Calculated properties

## trigonal HfW₄Se₁₀ (P3̄m1, no. 164)
GFN1-xTB (tight binding) results
calculated bandgap: 0.0 eV

## tetragonal HfPd₂Cu (P4/mmm, no. 123)
DFT-r2SCAN results
enthalpy of formation: -0.5 eV per atom

## tetragonal Ti₂RuSi₂ (P4/mbm, no. 127), uniaxial ε_[100] = -2.4%, ε⊥ = 0
HLE17 results
density of states within about 0.2 eV of the Fermi energy: 0.623 states/eV per atom

## trigonal ZrTiNi₂Au₂Al₂ (P3m1, no. 156)
MS-PBEl results
enthalpy of formation: -0.6 eV per atom

## trigonal NaLi₂AcP₂ (P3̄m1, no. 164)
DFT-HSE06 results
calculated bandgap: 1.5 eV

## monoclinic ZrNbSn₂Te₈ (Pm, no. 6)
rev-vdW-DF2 results
enthalpy of formation: -0.4 eV per atom

## tetragonal CdSnMg₂Te₄ (I4̄, no. 82)
DFT (LDA) results
atomic volume: 35 A^3/atom

## trigonal Mg₆Co₂Ag (P3̄m1, no. 164)
MACE-MPA-0 (machine-learned potential) results
enthalpy of formation: 0.1 eV per atom

## Mo2Ru3 (I4/mmm)
DFT (LDA) results
density of states within about 0.2 eV of the Fermi energy: 1.242 states/eV per atom

## tetragonal MgZr₂Pt₉ (P4/mmm, no. 123)
SevenNet-l3i5 (machine-learned potential) results
lowest zone-centre optic mode frequency (negative when imaginary): 54.56 1/cm

## rhombohedral Ga₂Al₅As₂Sb₅ (R3m, no. 160)
DFT-PBEsol results
enthalpy of formation: -0.2 eV per atom

## Sn3Si4Ge7 (R3m), R3m order with 43% unlike pairs
PET-OMat-S (machine-learned potential) results
atomic volume: 25 A^3/atom